Calculated properties

Formula	Case	Functional	Remark	P absorption energy E$_{abs}$ referenced to gas-phase PH$_{3}$ − 3/2 H$_{2}$ (negative values are exothermic) [eV]	Energy referenced to phosphorus adsorbed on the surface [eV]
subsurface interstitial P under the Co/Si-terminated CoSi2(110) surface	1.2 P atoms/nm², most stable site 2.15 to 4.3 Å deep	RPBE on rescaled rev-vdW-DF2 geometries	the same calculation in rev-vdW-DF2 missed its lab check on pure metals	2.54	3.22